Computed values

Calculations on a wurtzite AlN(0001) capacitor with short-circuited Pt(111) electrodes (8 cation planes thick, fcc Pt strained to fit the film, abrupt single-domain model, with 1 N added for each outermost cation at its top interface, polarized toward the top interface) with PBEsol with a finer k-mesh on r2SCAN+rVV10 geometries (remark: not checked against measurements; an electrode reconstructed; an electrode reconstructed in the reference capacitor; includes any change in the interface's reconstruction) yield an uncorrected E_form relative to the stoichiometric interface, with the nitrogen chemical potential set by N2 at 0 K of 0.99 eV per N added.